Calculated properties

formula & space group & system & method & remark & result & measured \\
\hline
YTaO$_{4}$ (yttrium tantalate) & Pmn2$_{1}$, orthorhombic & - & hybrid DFT (HSE06) & - & calculated widest band gap in the vicinity of the Fermi level 4.854 eV; calculated energy gap between occupied and unoccupied states 4.854 eV & YTaO4 (phase not stated): optical gap 5.0 eV (luminescence excitation spectrum) \\
KH$_{2}$N & P2$_{1}$2$_{1}$2, orthorhombic & neutral v$_\text{N}$, 32-atom cell, from the pure elements & PET-OMat-S (machine-learned potential) & doubtful: it relaxed to a cell whose proportions differ from the given one's by over 8% & energy of formation 1.81 eV & - \\
Ni7SiAl8 & I4/mmm & close pair & TM & - & mean density of states in a window of roughly ±0.4 eV centred on E$_{F}$ 0.331 states/eV per atom & - \\
titanium tantalum carbide (TiTaC$_{2}$) & I4$_{1}$/amd, tetragonal & O$_\text{C}$, 1 in 16 & hybrid DFT (HSE06) & doubtful: it includes the strain energy of another functional's geometry & substitution energy -2.85 eV & - \\
Ba2AgAuAs2 & P-6m2 & (11-20) surface, 9.1 Å film & r2SCAN+SOC & - & ionisation energy 3.45 eV & - \\
Ru-Pt-Ga compound Ru$_{3}$PtGa$_{4}$ & R$\bar{3}$m, rhombohedral & Cd$_\text{Ga}$ (14-fold site), 1 in 16 & r2SCAN+SOC & doubtful: it includes the strain energy of another functional's geometry & substitution energy 1.59 eV & - \\
Y-Rh-Au compound YRhAu$_{2}$ & I4/mmm, tetragonal & - & PET-OMat-S (machine-learned potential) & - & enthalpy of formation -0.67 eV per atom & - \\
titanium niobium molybdenum carbide (Ti$_{2}$NbMoC$_{4}$) & R$\bar{3}$m, rhombohedral & - & DFT (PBEsol) & without LO-TO splitting & highest optical phonon frequency at Γ 708 cm^-1 & - \\
Fe-Co-Al compound FeCoAl$_{2}$ & P4/mmm, tetragonal & Ir$_\text{Co}$, 1 in 8 & DFT (PBEsol) & - & mean density of states in a window of roughly ±0.4 eV centred on E$_{F}$ 0.749 states/eV per atom; spin polarization around the Fermi energy -36.40 %; net spin magnetisation per cell 3.85 μB; largest local spin magnetic moment μ$_{spin}$ 0.574 μB & - \\
CuBS$_{2}$ & I$\bar{4}$2d, tetragonal & Se$_\text{S}$, 1 in 16 & DFT (PBEsol) & - & substitution energy 0.69 eV & - \\
Ti-Ag-Au-Ga compound TiAgAuGa & P4/nmm, tetragonal & - & DFT (r2SCAN) & - & mean density of states in a window of roughly ±0.4 eV centred on E$_{F}$ 0.510 states/eV per atom; spin polarization around the Fermi energy 12.47 %; largest local spin magnetic moment μ$_{spin}$ 0.980 μB; mixing enthalpy with respect to P4/mmm TiAu$_{2}$Ga and P4/mmm TiAg$_{2}$Ga -18.58 meV/atom & - \\
KBiSeTe (11$\bar{2}$0) & R3m, rhombohedral & 4.4 Å film & DFT (r2SCAN) & - & E$_{surf}$ 0.22 J m⁻² & - \\
Sr$_{2}$SO$_{5}$ & C2, monoclinic & - & LAK & doubtful: the cell and its end members may not have kept one structure & mixing enthalpy with respect to Aea2 SrS$_{3}$ and Aea2 SrO$_{3}$ -283.2 meV/atom & - \\
orthorhombic europium trifluoride & - & - & MVS & - & largest local spin magnetic moment μ$_{spin}$ 5.846 μB & - \\
TiSn$_{3}$S$_{2}$Se$_{6}$ & P3m1, trigonal & Sc$_\text{Ti}$, 1 in 4 & HSE06+D3(BJ) & - & calculated widest band gap in the vicinity of the Fermi level 0.721 eV; calculated energy gap between occupied and unoccupied states 0.000 eV & - \\
KVS$_{2}$O$_{8}$ & R$\bar{3}$, rhombohedral & neutral S$_\text{i}$, 36-atom cell & hybrid DFT (HSE06) & doubtful & calculated widest band gap in the vicinity of the Fermi level 1.790 eV & - \\